Simulation summary

a free-standing (110) film of 6 cation layers cut from tetragonal (P42/nmc) HfO2 (indexed on a 3.6 × 3.6 × 5.2 Å cell, with 2 × (O replaced by 2 F) on each face per 26 Å² cell) was studied in r2SCAN+rVV10 (remark: the same calculation in HSE06 missed its lab check; it may have no barrier to the lower form; only metastable; the k-mesh can miss a band edge), where its bulk-referenced ionization potential (average of the two surfaces) equals 8.29 eV.